With r2SCAN with HSE06 band edges, we obtain for Li on Zn's site in AgZnVO4 (space group I-4) (remark: further charges may be stable) an acceptor ionization energy (0/-1) of 1.03 eV and a (0/-1) level's depth below the conduction band minimum of 2.73 eV. Calculations on a neutral Fe-site vacancy (V(Fe)) in hexagonal Fe2BP3O12 (space group P6_3/m) (at the Fe-rich extreme) with r2SCAN+U yield a Δμ_tot of 2 μ_B. With r2SCAN+rVV10 with HSE06 band edges, we obtain for a Te-on-Zn antisite defect (Te(Zn)) in monoclinic Zn3TeSe2 (space group Cc) (site at 0.03 0.41 0.02, multiplicity 4, Wyckoff letter a) a (+2/+1) level relative to the valence band maximum of 0.32 eV, a (+2/+1) level's depth below the conduction band minimum of 1.95 eV, a (+1/0) level relative to the valence band maximum of 0.94 eV, a donor ionization energy (+1/0) of 1.33 eV, an acceptor ionization energy (0/-1) of 1.52 eV and a (0/-1) level's depth below the conduction band minimum of 0.75 eV. Calculations on Hf migration by the interstitial mechanism in Ge (diamond-cubic, charge +2, unpaired electrons: 2) with DFT (r2SCAN) yield a barrier to long-range migration in 3D of 1.54 eV. Calculations on tetragonal AlGaCu2Se4(001) (space group I-4) (a half-occupied layer of CuGa termination above 2 Se, from the bulk band edges) with DFT (r2SCAN) yield an ionisation energy of 5.19 eV. Calculations on a Li interstitial defect (Li(i)) in monoclinic Bi14O36Se5 (space group C2) (Δμ from equilibrium with the host's decomposition products) with r2SCAN with HSE06 band edges (remark: further charges may be stable) yield a formation energy at the VBM for charge state +1 of -0.39 eV. Calculations on a Zr substitutional on In (Zr(In)) in cubic indium mononitride (Δμ from equilibrium with the host's decomposition products) with r2SCAN with HSE06 band edges (remark: further charges may be stable; Its formation energy is below zero at every Fermi level, so either the crystal takes up this defect in bulk, or a competing phase that would limit it isn't listed) yield a defect formation enthalpy with the Fermi energy at midgap of -0.88 eV. Calculations on a Si-on-Zn antisite defect (Si(Zn)) in chalcopyrite zinc silicon diarsenide (Δμ at the growth limit of lowest defect ΔH_f) with r2SCAN with HSE06 band edges yield a formation energy at the VBM for charge state +2 of -0.09 eV, a formation energy at the VBM for charge state +1 of 0.91 eV, a formation energy at the VBM for charge state 0 of 2.18 eV, a formation energy at the VBM for charge state -1 of 4.13 eV and a formation energy at the VBM for charge state -2 of 5.83 eV.